{"compound": "Si(100)-(2×1), with one H on each dimer atom", "system": "etch step (*Si)Si(OH)3 + H2O(g) + H2O(g) → *SiH + H2O(g) + Si(OH)4(g) (H2O breaking the last Si-Si back bond, with a second H2O as the proton's relay; once the site has reacted with 2 H2O), 1.18 nm² cell", "method": "r²SCAN+rVV10", "product-state length of the new Si-H bond [Å]": 1.48}